DFT results

With HISS, we obtain for N_O near the SiO₂/GaN heterointerface on the polar faces (6.0 Å into the amorphous SiO2 from interface 2, the N face, (000-1), of GaN against SiO2, at a site bonded to 2 Si, Fermi level at the VBM of GaN, against N2 molecules and O2 molecules) (remark: one site in one model; not checked against measurements) an E_form(q = +1) of 4.49 eV, an E_form(q = 0) of 5.31 eV and an E_form(q = -1) of 8.68 eV. Calculations on SiHI₂ on Mo₃Si(110) with Si termination and an I precoverage of 5.9 per nm² (1.35 nm² cell) with rev-vdW-DF2 (remark: this method missed its lab check on clean surfaces; the layer rearranges into a higher form than its reference, and a lower one may exist) yield an E_form (ref. HI(g), SiH₄(g), H₂(g)) of -1.11 eV. With HISS, we obtain for B_Si close to the Si₄O₅N₂–Si(001) interface (1.5 Å into the amorphous Si4O5N2 from interface 2, at a site bonded to 1 N + 3 O, Fermi level at the VBM of Si, against α-rhombohedral B and Si) (remark: one site in one model; not checked against measurements) an E_form(q = -1) of 2.90 eV. With r2SCAN+rVV10//rev-vdW-DF2, we obtain for N(CH3)2 adsorbed on Al-terminated γ-TiAl(110) precovered with 8.8 C per nm² (1.37 nm² cell) (remark: the same calculation in rev-vdW-DF2 missed its lab check on clean surfaces; the surface itself rearranges; the layer rearranges into a lower form than its reference; an adsorbed state may be short-lived; may include a further rebuilding of the surface; the layer is metastable; the slab's lower magnetic state isn't used) an E_form (ref. CH₄(g), NH₃(g), H₂(g)) of 0.00 eV and a coverage-induced change in adsorption energy from the clean surface (positive if weaker) of -1.16 eV. With r2SCAN+rVV10//rev-vdW-DF2, we obtain for CH₂OH(ads) on F-precovered Ru(0001) with an F areal density of 11.8 × 10^14 cm⁻² (1.02 nm² cell) (remark: the same calculation in rev-vdW-DF2 missed its lab check on clean surfaces; the layer rearranges into a higher form than its reference, and a lower one may exist) an E_form (ref. CH₄(g), H₂O(g), H₂(g)) of 1.21 eV and a coverage-induced change in adsorption energy from the clean surface (positive if weaker) of 0.47 eV. Calculations on C on Si's site near the interface of nitrided SiO2 on the polar faces of 4H-SiC (1.1 Å into the 4H-SiC from interface 2, the C face, (000-1), of 4H-SiC against nitrided SiO2, at a site bonded to 2 C + 2 N, Fermi level at the VBM of 4H-SiC, against graphite and Si) with DFT (r2SCAN) (remark: one site in one model; includes a wider rearrangement of the stack; its rebonding leaves an atom further out short of a bond; not checked against measurements) yield an E_form(q = +1) of 4.38 eV. With hybrid DFT (HSE06), we obtain for interstitial O in amorphous In-Ga-Zn oxide (In:Ga:Zn = 2:1:2) (at a site where it rests at charge 0 as a peroxide ion, with O bonded to Ga at 1.97 Å, In at 2.24 Å, and O bonded to Zn at 1.98 Å, Zn at 2.00 Å, Zn at 2.43 Å, Fermi level at the conduction band minimum, against ½O2) (remark: a learned potential made the glass; not checked against measurements, and a related check on crystals missed; one site in one model; includes a lasting rearrangement of the glass) an E_form, charge state 0 of 0.80 eV. Calculations on Al(C₂H₅)₃I adsorbate on D0₂₃-type ZrAl₃(110), Al termination with RPBE//rev-vdW-DF2 (remark: the same calculation in rev-vdW-DF2 missed its lab check) yield a formation energy w.r.t. Al(s) + CH₄(g) + HI(g) + H₂(g) of 3.50 eV. Calculations on Al(dmap)(CH3) adsorbed on Al-terminated Ni2Al3(10-11) (dmap: 1-dimethylamino-2-propoxide) with r2SCAN+rVV10//rev-vdW-DF2 (remark: the same calculation in rev-vdW-DF2 missed its lab check) yield an E_f [Al(s)/CH₄(g)/H₂O(g)/NH₃(g)/H₂(g) references] of 2.54 eV. Calculations on interstitial O in amorphous In-Ga-Zn oxide (In:Ga:Zn = 1:2:1) (at a site where it rests at charge 0 as a peroxide ion, with O bonded to In at 2.11 Å, In at 2.21 Å, and O bonded to Zn at 2.03 Å, Zn at 2.21 Å, In at 2.25 Å, Fermi level at the conduction band minimum, against ½O2) with HISS (remark: a learned potential made the glass; not checked against measurements, and a related check on crystals missed; one site in one model) yield an E_form, charge state 0 of 0.38 eV and an E_form, charge state -2 of -1.87 eV. Calculations on one more H atom on NiAl(110) with Al/Ni termination and 12.8 H per nm² already adsorbed (0.94 nm² cell) with rev-vdW-DF2 (remark: this method missed its lab check on clean surfaces) yield a formation energy referenced to gas-phase H₂ of -0.02 eV and a coverage-induced change in adsorption energy from the clean surface (positive if weaker) of 0.28 eV. With DFT (r2SCAN), we obtain for interstitial Zn near the interface of amorphous Al2O3 on amorphous InGa3Zn2O8 (4.8 Å into the amorphous Al2O3 from interface 2, bonded to 4 O at charge +2, Fermi level at the VBM of amorphous InGa3Zn2O8, against hcp Zn) (remark: one site in one model; not checked against measurements) an E_form(q = +2) of -4.20 eV.